At the PET-OMat-S (machine-learned potential) level, CrRhTa$_2$V$_2$ [No. 6] shows a mixing enthalpy with respect to Cmmm V$_4$CrRh and Cmmm Ta$_4$CrRh of 25.53 meV atom⁻¹.